First-principles data

zinc-blende silicon carbide, Ca_{Si} center, q = -1, 1 unpaired spin, defect density 1e20 cm⁻³, without phonon-carrier scattering / HSE06 (partly with r²SCAN force constants) + T-matrix and Boltzmann transport (remark: the same calculation in r2SCAN missed its lab check on dopants that give free carriers; leaves out scattering by the defect's spin or reorientation; may not be converged in the phonon mesh; from a small supercell, whose images affect the defect strongly) / lattice thermal conductivity at room temperature with defect scattering from the mass difference only 451 W/mK